DFT results

| Compound | Symmetry | Functional | Result |
|---|---|---|---|
| ScO₂ | C2/m | DFT-r2SCAN | electron Fröhlich coupling constant 2.77; electron polaron binding energy 227 meV; effective LO phonon energy ħω_LO 79 meV |
| tetragonal MoBaO₄ | - | DFT-r2SCAN | electron Fröhlich coupling constant 6.47; Fröhlich α (holes) 7.85; effective LO phonon energy ħω_LO 40 meV |
| Sr2ZnHfS5 | Cmc21 | DFT-r2SCAN | electron Fröhlich coupling constant 2.27; electron polaron binding energy 68 meV; electron polaron mass 0.96 m0; Fröhlich α (holes) 2.61; polaronic binding energy of a hole 79 meV; hole polaron effective mass 1.5 m0 |
| SnSm₂S₅ | Pbam | DFT-r2SCAN | electron Fröhlich coupling constant 0.568; electron polaron binding energy 19 meV; electron polaron mass 0.23 m0; Fröhlich α (holes) 1.16; polaronic binding energy of a hole 39 meV; hole polaron effective mass 1.1 m0 |